DFT results

| compound | space group | system | method | result |
|---|---|---|---|---|
| lead tin titanium sulfide Pb₂SnTiS₆ | No. 6 | - | rVV10 | ΔEf -0.7 eV per atom |
| O4 Si1 Ti1 | No. 65 | +1% (001) biaxial strain | DFT (PBE) | strain energy 2.060 meV per atom; average in-plane stress (tensile positive) 3.852 GPa |
| As2 B5 In1 Sb4 | No. 156 | - | DFT (PBEsol) | cell volume per atom 19 Å³/atom |
| B5 Ga1 N4 P2 | No. 8 | - | HSE06@PBE | theoretical Eg 1.6 eV |
| Na2CdSe2O6 | R-3m | - | DFT (r2SCAN) | density 4.253 g/cm³; ⟨dNN⟩ 1.890 Å; a-axis lattice constant 5.607 Å; c-axis lattice parameter 17.74 Å; average nearest-neighbor distance at the 9-coordinate Na site 2.803 Å |
| cadmium magnesium tin oxide CdMgSn₂O₆ | No. 146 | -1.2% (112̄0) biaxial strain | r²SCAN+D3(BJ) | CBM effective mass 0.25 m₀ |
| tantalum niobium nitride Ta₄NbN₅ | No. 187 | - | DFT (PBEsol) | ΔEf -1.4 eV per atom |
| Mo6TlSe8 | R-3 | - | DFT (r2SCAN) | cell volume per atom 22 Å³/atom |
| cesium rubidium cobalt fluoride CsRb₂CoF₆ | No. 2 | - | PBE+U | a-axis lattice constant 6.328 Å; lattice parameter b 6.476 Å; c-axis lattice parameter 6.597 Å |
| chromium iron cobalt boride Cr₃FeCo₃B₇ | No. 63 | - | DFT (PBE) | a-axis lattice constant 2.956 Å; lattice parameter b 17.75 Å; c-axis lattice parameter 8.850 Å |
| scandium cobalt silicide ScCo₄Si | No. 187 | - | DFT (r2SCAN) | magnetic moment per atom 0.9 μB/atom |
| B2 N1 P1 | No. 12 | - | PBE+D3(BJ) | a-axis lattice constant 14.28 Å; lattice parameter b 2.821 Å; c-axis lattice parameter 5.035 Å; density 2.305 g/cm³; ⟨dNN⟩ 1.558 Å; conventional unit-cell parameter β 108.9 deg |